{"formula": "gas-phase reaction SiMe3(iPr) → SiMe3 + iPr", "xc": "a collision-limit estimate on PBE0-D3(BJ)", "remark": "not checked against measurements", "log10 of the upper limit to the high-pressure-limit rate constant (s⁻¹) at 200 °C": -16.8, "log10 of the upper limit to the high-pressure-limit rate constant (s⁻¹) at 300 °C": -10.4, "log10 of the upper limit to the high-pressure-limit rate constant (s⁻¹) at 400 °C": -6.0}
{"formula": "an O vacancy in amorphous In-Zn oxide (In:Zn = 1:1)", "case": "mean over samples", "xc": "r2SCAN + transition-state theory", "remark": "a learned potential made the glass; not checked against measurements", "common logarithm of the defect's diffusion coefficient in cm² s⁻¹, charge state +2, 100 °C": -17.7, "common logarithm of the defect's diffusion coefficient in cm² s⁻¹, charge state +2, 200 °C": -14.5, "common logarithm of the defect's diffusion coefficient in cm² s⁻¹, charge state +2, 300 °C": -12.4, "common logarithm of the defect's diffusion coefficient in cm² s⁻¹, charge state +2, 400 °C": -10.9}
{"formula": "gaseous TeBr3", "case": "name: tellurium tribromide", "xc": "ωB97M-V//ωB97X-D3(BJ)", "contribution of bromine 4p atomic orbitals to the molecular orbital that loses an electron on vertical ionization [%]": 49, "contribution of tellurium 5p atomic orbitals to the molecular orbital that loses an electron on vertical ionization [%]": 47, "√⟨r²⟩ of the orbital emptied upon vertical ionization [Å]": 2.3}
{"formula": "amorphous HfO2 with 6.7 OH per nm²", "case": "reaction O-H* + Ru(tmm)(CO)3 → O-Ru(CO)3(tmm·H)* (Ru(tmm)(CO)3 = tricarbonyl(trimethylenemethane)ruthenium) at a full inhibitor layer of aniline (bound by aniline + OH* → C6H6N* + H2O; 4.2 per nm²), 1.19 nm² cell", "xc": "rev-vdW-DF2//r2SCAN+rVV10", "remark": "not checked against measurements; from a constrained structure, not a true saddle; one patch of a glass that a learned potential made", "transition-state energy relative to the separated reactants [eV]": 4.25, "transition-state energy relative to the adsorbed state [eV]": 4.68, "ΔETS = ETS(with inhibitor) − ETS(without inhibitor), best site on each surface [eV]": 3.72}
{"formula": "near-interfacial V_In defect with one H atom added, a-HfO₂ on a-In₂O₃", "case": "3.0 Å into the a-In₂O₃ from interface 1", "xc": "HSE", "remark": "one site in one model; this method missed its lab check", "isotropic hyperfine coupling constant A_iso of the 17O nucleus with the most spin density, charge state -1 [MHz]": -65.7}
{"formula": "amorphous oxide with a metal composition of In:Ga:Zn = 2:2:1", "case": "O atom (bonded to 1 In and 2 Ga; 1.72 Å from the defect) at interstitial H (charge +1; as a hydroxyl; nearest metals Ga at 2.4 Å, In at 2.5 Å, Ga at 2.7 Å, Ga at 2.8 Å and In at 3.2 Å)", "xc": "r²SCAN", "remark": "such values missed their lab check; a learned potential made the glass", "¹⁷O quadrupole coupling C_Q (eQV_zz/h) [MHz]": 3.66, "η (EFG)": 0.74}
{"formula": "bare Si(100) in the p(2×2) buckled-dimer reconstruction relative to OH-terminated amorphous SiO₂ (4.1 groups/nm²)", "case": "initial uptake of SnCl4 with no inhibitor, precursor supplied at 10 Pa", "xc": "transition-state theory on r2SCAN+rVV10 (no better than guessing on published processes)", "remark": "this method missed its lab check on sticking probabilities; first steps on ideal surfaces, not a film's selectivity; one patch of a glass that a learned potential made; the slab has a lower form; this approach missed its lab check on selectivity; uptake on SiO2 may be too low; uptake on bare Si may be too high", "log₁₀ of the uptake rate on bare Si relative to that on SiO₂ (T = 250 °C)": 4.3, "log₁₀ of the uptake rate on bare Si relative to that on SiO₂ (T = 400 °C)": 4.3, "log₁₀ of the uptake rate on bare Si relative to that on SiO₂ (T = 550 °C)": 4.2}
{"formula": "Cu", "sg": "Fm-3m", "case": "free-standing 5.01 nm thick (100) film, 28 atomic layers, 300 K, current along [011]", "xc": "PBEsol on rescaled r2SCAN geometries", "remark": "not checked against measurements", "ballistic conductance per unit width at E − EF = -0.2 eV [G₀/nm]": 73.3, "ballistic conductance per unit width at E − EF = -0.1 eV [G₀/nm]": 74.1, "ballistic conductance per unit width at E − EF = +0.1 eV [G₀/nm]": 76.6, "ballistic conductance per unit width at E − EF = +0.2 eV [G₀/nm]": 76.8}
{"formula": "SiPh(OMe)3 adsorbed on dried amorphous SiO2, with strained, exposed Si and 1.4 free OH per nm²", "case": "non-dissociative adsorption, θ = 0.69 nm⁻²", "xc": "HSE06-D3//r2SCAN+rVV10", "remark": "the same calculation in r2SCAN+rVV10 missed its lab check; one small patch, and a learned potential made the glass; the surface is metastable, as it has a lower form; at best metastable, as a reacted form is lower in r2SCAN+rVV10", "Ead (negative values indicate attraction to the surface) [eV]": -1.78}
{"formula": "am-InGaZnO₄", "case": "In atom (with a share of the trapped electrons; neighbours O at 2.19 and 2.36 Å; nearest metal Zn at 3.13 Å; 3.46 Å from the defect) at interstitial H (charge -1; as a hydroxyl; nearest metals Zn at 2.4 Å, Ga at 2.7 Å, In at 2.8 Å, In at 2.9 Å and Zn at 3.3 Å)", "xc": "HSE06 on r2SCAN geometries", "remark": "such values missed their lab check, which had only other elements; a learned potential made the glass; metals trap two of the electrons, and in HSE06 such forms are almost never as stable as charge +1; includes a lasting rearrangement of the glass", "¹¹⁵In nuclear quadrupole coupling constant (C_Q) [MHz]": -323, "η (EFG)": 0.68}
{"formula": "adsorbate-free (111) surface of CoSi₂ with Si/Co/Si as its top three atomic layers", "case": "N atom (in C6H16NSi; bonded to 2 C and Si, and to Si of the surface) of reacted SiH3(NiPr2) (split into C6H16NSi (on Co and Si) and H (on Co and Si)), adsorbed at a surface density of 0.91 × 10¹⁴ per cm²", "xc": "r2SCAN ΔSCF on r2SCAN+rVV10 geometries", "remark": "not checked against measurements; other products may be lower", "N 1s XPS chemical shift vs. N bonded to 2 C and Si in the free SiH₃(NiPr₂) molecule, corrected by adding the work function of the surface without the adsorbate [eV]": 0.03, "initial-state part of the N 1s shift (relative to N bonded to 2 C and Si in gaseous SiH3(NiPr2), after adding the adsorbate-free surface's work function) [eV]": 2.84, "final-state (screening) part of the N 1s shift (relative to N bonded to 2 C and Si in gaseous SiH3(NiPr2), after adding the adsorbate-free surface's work function) [eV]": -2.81}
{"formula": "bond scission in CH₂NH* yielding CHNH* + H* on Si-terminated HfSi(210) (axes chosen so that b < c < a)", "xc": "optB88-vdW//rev-vdW-DF2", "remark": "the same calculation in rev-vdW-DF2 missed its lab check", "activation energy (Ea) relative to the adsorbed reactant state [eV]": 0.76, "Ea,app (from the gas-phase reactant) [eV]": -1.11}
{"formula": "Ruddlesden-Popper form of Ca₂ZrO₄", "case": "stress-free, space group Pbca, the ideal Ruddlesden-Popper cell's axes a ≤ b", "xc": "r2SCAN+rVV10", "remark": "not checked against measurements", "average bond angle at the anions bridging octahedra [degrees]": 146.6, "largest deviation of α, β or γ from 90° [degrees]": 1.5}
{"formula": "gaseous AlHI2⁻", "case": "doublet, anion of: hydridodiiodoaluminium", "xc": "ωB97X-D3(BJ)", "Hirshfeld charge on Al [e]": -0.02, "Hirshfeld charge on H [e]": -0.21, "Hirshfeld partial charge on each iodine atom [e]": -0.38, "net Hirshfeld spin population at the Al site": 0.73, "net Hirshfeld spin population at the H site": 0.07, "Hirshfeld spin on each I": 0.10}
{"formula": "ZnTe", "sg": "F-43m", "xc": "HSE", "Zn–Te distance to the 4 nearest Te neighbors [Å]": 2.66, "longitudinal force constant ΦL(Zn–Te) for the 4 Te atoms nearest to Zn [eV/Å²]": 3.4}
{"formula": "reaction Ru(PhEt)* → Ru* + PhEt* on Ru(10-15)", "case": "PhEt: ethylbenzene", "xc": "harmonic transition-state theory on rev-vdW-DF2", "remark": "this method missed its lab check on barriers; the barrier may be too low, as DFT didn't follow the whole path", "200 °C forward rate constant, log10(k/s⁻¹)": 3.4, "300 °C forward rate constant, log10(k/s⁻¹)": 5.0, "400 °C forward rate constant, log10(k/s⁻¹)": 6.2, "log10(k_rev/s⁻¹) at 300 °C, per site at unit coverages": 6.7}
{"formula": "Si(100)-(2×1), with one F on each dimer atom", "case": "etch step (*Si)2(*SiF)GeF + HF(g) → (*Si)(*SiF)GeF2 + *SiH (HF breaking the Ge-Si back bond; Ge in place of the reacting Si atom), 1.18 nm² cell", "xc": "r2SCAN+rVV10", "remark": "not checked against measurements", "initial-state adsorption energy E_ads (negative values indicate binding) [eV]": -0.58, "reaction energy relative to the separated reactants [eV]": -0.01}
{"formula": "Ti(HBr)NBr₃(ads) on TiN(100) with N/Ti termination", "xc": "rev-vdW-DF2", "sum of net atomic Bader charges over the adsorbate [e]": -1.24, "adsorption-induced work function shift Δφ for a surface area of 1.07 nm² per adsorbate [eV]": 1.17, "highest unscaled harmonic adsorbate frequency ω_max [cm⁻¹]": 2426}
{"formula": "freestanding ZrO₂ membrane with (110) faces and 8 cation layers, derived from the monoclinic P21/c polymorph", "case": "1 HF adsorbed on each surface per 39 Å² cell", "xc": "r2SCAN+rVV10", "remark": "not checked against measurements", "bond length averaged over cation layer 1 as counted from each of the two surfaces [Å]": 2.088, "bond length averaged over cation layer 2 as counted from each of the two surfaces [Å]": 2.147, "bond length averaged over cation layer 3 as counted from each of the two surfaces [Å]": 2.136, "bond length averaged over cation layer 4 as counted from each of the two surfaces [Å]": 2.142}
{"formula": "gaseous SiHF2I⁺", "case": "doublet, cation of: difluoroiodosilane", "xc": "ωB97X-D3(BJ)", "H–Si–I angle [degrees]": 108}
{"formula": "the aqueous equilibrium [Al(C2H3O2)(H2O)5]²⁺ ⇌ [Al(C2H3O2)(OH)(H2O)4]⁺ + H⁺", "case": "ligand, in any protonation state: acetate", "xc": "DLPNO-CCSD(T)/CBS//B3LYP-D4 plus ωB97M-V/SMD solvation with no outer waters and a literature proton hydration energy", "remark": "the same calculation in ωB97M-V/SMD missed its lab check; the method's mean absolute error on like measurements is 4.4 log units", "acid ionization constant (pK_a) at 25 °C": 1.7}
{"formula": "the gas-phase dissociative electron attachment e⁻ + SiCl3(dmp) → SiCl3⁻ + dmp", "case": "dmp: 3-dimethylaminopropyl", "xc": "B2GP-PLYP-D3(BJ)//ωB97X-D3(BJ)", "remark": "not checked against measurements", "thermodynamic threshold energy at 0 K [eV]": 1.06}
{"formula": "SrTiO₃ crystallized in a perovskite lattice", "case": "(111) film at +3% biaxial strain, space group Cc, pseudocubic axes a ≤ b ≤ c", "xc": "LDA", "remark": "the same calculation in PBEsol on the r2SCAN+rVV10 structure missed its lab check", "optical dielectric constant along the a axis": 5.91, "optical dielectric constant along the b axis": 6.08, "optical permittivity ε∞ along c": 6.05}
{"formula": "tetragonal (P42/nmc) ZrO2 with Ge on 6.25% of the cation sites", "case": "clamped to the polar phase's (001) plane at 0% biaxial strain, in its own lowest orientation, one quasi-random Zr30Ge2O64 cell", "xc": "LDA", "remark": "not checked against measurements", "shortest pseudocubic lattice parameter [Å]": 4.998, "intermediate pseudocubic lattice parameter [Å]": 5.014, "longest pseudocubic lattice constant [Å]": 5.228}
{"formula": "NbAl₃", "sg": "#139", "case": "interstitial H diffusion, along [001], the slowest diffusion direction, tunneling neglected", "xc": "r2SCAN+rVV10 + harmonic transition-state theory on rescaled r2SCAN geometries and vibrations", "remark": "not checked against measurements", "common logarithm of the diffusion constant in m² s⁻¹ at 100 °C": -19.1, "common logarithm of the diffusion constant in m² s⁻¹ at 400 °C": -12.8, "common logarithm of the diffusion constant in m² s⁻¹ at 800 °C": -9.9, "activation energy for diffusion from the Arrhenius slope at 400 °C [eV]": 1.05, "log₁₀[D₀/(m² s⁻¹)] at 400 °C": -5.0}
{"formula": "amorphous oxide with a metal composition of In:Ga:Zn = 1:3:2", "case": "In atom (neighbours O at 2.12, 2.19, 2.26 and 2.39 Å; H at 2.16 Å; nearest metal Ga at 2.95 Å; 2.16 Å from the defect) with the most spin in its sphere at an O vacancy holding one H (charge 0; as H on metal; the missing O was bonded to 1 In, 1 Ga and 1 Zn; nearest metals Zn at 1.9 Å, In at 2.2 Å, Ga at 2.9 Å, Zn at 3.3 Å and Zn at 3.7 Å)", "xc": "LAK on r2SCAN geometries", "remark": "not checked against measurements; a learned potential made the glass; the isotropic part lacks core polarization; this form is never the stable one in HSE06", "isotropic hyperfine parameter a for In-115 [MHz]": 2660, "¹¹⁵In A-tensor principal value (smallest by absolute value) [MHz]": 2580, "intermediate-magnitude principal value of the ¹¹⁵In hyperfine tensor [MHz]": 2581, "principal ¹¹⁵In hyperfine coupling constant of greatest magnitude [MHz]": 2820}
{"formula": "clean Al(111) surface", "case": "Cl atom (in Cl2MoO; bonded to Mo) of the adsorbed product of the step MoO2Cl2 → MoOCl2* + O*, adsorbed at a surface density of 0.91 × 10¹⁴ per cm²", "xc": "r2SCAN ΔSCF on r2SCAN+rVV10 geometries", "remark": "not checked against measurements; the product may have lower forms", "Cl 2p3/2 binding energy shift relative to Cl bonded to Mo in gas-phase MoO₂Cl₂ (work function of the adsorbate-free surface added) [eV]": -4.33, "initial-state term of ΔEB(Cl 2p3/2) relative to Cl attached to Mo in MoO₂Cl₂ gas, after adding the work function Φ of the adsorbate-free surface [eV]": -1.72, "Cl 2p3/2 final-state shift (screening part only) vs. Mo-bonded Cl in MoO₂Cl₂(g), after adding the adsorbate-free surface work function [eV]": -2.61}
{"formula": "tetragonal (P42/nmc) HfO₂:Cd with Cd at a cation-site fraction of 3.12% and compensating V_O at an O-site fraction of 1.56%", "case": "σ = 0, single SQS configuration, Hf₃₁CdO₆₃", "xc": "HSE", "remark": "the same calculation in r2SCAN+rVV10 missed its lab check; the tetragonal cell is distorted, and is tetragonal only on average; the cell is held, and may deform if free; linear only in small fields; functionals disagree widely", "direction-averaged clamped-strain static permittivity": 31.7, "lowest principal low-frequency permittivity at constant strain, electronic plus ionic": 18.7, "intermediate principal static dielectric constant at constant strain": 32.7, "maximum principal static dielectric constant, strain-clamped": 43.7}
{"formula": "bcc Mo(110) / 3 atomic planes of N-terminated rock-salt TiN(111) / hcp Ru(0001) junction", "case": "lowest layer named first, shared in-plane supercell holding 14:12:15 surface cells, peak strain 3.8%, angle between close-packed rows across the lower interface 0°, across the upper 19°", "xc": "r²SCAN", "remark": "an idealized interface", "interlayer distance from the TiN to the overlying Ru [Å]": 1.79, "shortest N-Ru distance across the top TiN/Ru interface [Å]": 1.99, "shortest Ti-Ru distance across the top TiN/Ru interface [Å]": 2.85}
{"formula": "amorphous oxide with a metal composition of In:Ga:Zn = 1:1:2", "case": "O atom (bonded to 2 In and 2 Zn; 3.18 Å from the defect) at interstitial H (charge -1; as a hydroxyl; nearest metals Zn at 2.4 Å, Ga at 2.6 Å, Ga at 2.7 Å, Zn at 3.0 Å and Ga at 3.0 Å)", "xc": "r²SCAN", "remark": "not checked against measurements; a learned potential made the glass; metals trap two of the electrons, and in HSE06 such forms are almost never as stable as charge +1; without the cell's charged background, about 0.2 eV higher per unit of positive charge; with the core hole its sign may differ", "initial-state ΔBE(O 1s) vs. the O mean in the defect-free film [eV]": -0.06, "initial-state O 1s core-level binding energy shift relative to the same atom in the defect-free structure [eV]": -0.55}
{"formula": "wurtzite AlN", "case": "substitutional S impurity at the N site neighboring the N self-interstitial, charge 0, atom: Al with 4 N at 1.86 to 2.31 Å and 1 S at 2.14 Å, 2.1 Å from the defect", "xc": "PBEsol ΔSCF on r2SCAN geometries", "remark": "such values missed their lab check, which had only other elements", "Al 2p core-level shift relative to the perfect crystal [eV]": 0.14}
{"formula": "gaseous W(CO)5(OH2)", "case": "name: aquapentacarbonyltungsten", "xc": "ωB97M-V//ωB97X-D3(BJ)", "contribution of tungsten 5d atomic orbitals to the molecular orbital that loses an electron on vertical ionization [%]": 62, "contribution of oxygen 2p atomic orbitals to the molecular orbital that loses an electron on vertical ionization [%]": 22, "contribution of carbon 2p atomic orbitals to the molecular orbital that loses an electron on vertical ionization [%]": 13, "√⟨r²⟩ of the orbital emptied upon vertical ionization [Å]": 1.9}